First-principles data

We ran LDA on r²SCAN+rVV10 geometries on a short-circuited TiN(111)/Hf0.5Zr0.5O2(001)/TiN(111) capacitor with a polar Pca2_1 film and Ti-terminated electrodes (8 cation planes thick, ordered alloy, rock-salt TiN strained to fit the film, abrupt single-domain model, polarization counted from cubic fluorite, with 1/6 O removed for each outermost cation at its top interface, polarized toward the top interface) (remark: not checked against measurements; a band edge is near the Fermi level in r2SCAN+rVV10, so carriers may spill into the film) and found that its normal component of the electric field within the film (negative if directed against the polarisation) is -2.3 MV/cm.

We ran LAK on r²SCAN geometries on an In atom (bonded to 5 O; to 6 O without the defect; 3.42 Å from the defect) at interstitial H (charge -1; as a hydroxyl; nearest metals In at 2.6 Å, Ga at 2.7 Å, In at 2.8 Å, In at 2.9 Å and In at 2.9 Å) in amorphous mixed oxide of indium, gallium and zinc in the atomic proportions 2:2:1 (remark: such values missed their lab check, which had only other elements; a learned potential made the glass; the structure isn't a minimum in HSE06; metals trap two of the electrons, and in HSE06 such forms are almost never as stable as charge +1; includes a lasting rearrangement of the glass) and found that its quadrupole coupling constant C_Q of ¹¹⁵In is -265 MHz.

We ran RPBE//r²SCAN+rVV10 on the etch step (*Si)2(*SiCl)SiCl → the surface without it + SiCl2(g) (SiCl2 leaving, with its neighbour's Cl; once the site has reacted with 1 Cl2) on dimer-reconstructed clean (100) surface of silicon, p(2×2) with buckled dimers (1.18 nm² surface cell) (remark: not checked against measurements; for the first to leave a perfect terrace; it's only for a move to another site) and found that its ΔE_rxn (to adsorbed products) is 2.30 eV.

We ran optB88-vdW//rev-vdW-DF2 on the reaction C2H6* → 2 CH3* on Si-terminated C54-TiSi2(111) (remark: the same calculation in rev-vdW-DF2 missed its lab check) and found that its E_TS − E_IS, with the adsorbed reactant as initial state is 2.59 eV and its saddle-point energy with respect to the gaseous reactant is 2.32 eV.